{"formula": "Co3Cu4Ga", "sg": "P3m1", "xc": "DFT-PBE", "magnetization M [μ_B/atom]": 0.6}
{"formula": "cubic intermetallic ZrNi3", "sg": "#221", "xc": "EAM (force field)", "longitudinal sound velocity v_l (polycrystalline) [km s⁻¹]": 4.904, "transverse acoustic velocity v_T in polycrystalline form [km s⁻¹]": 2.532, "elastic-constant Debye temperature T_D [K]": 360.7}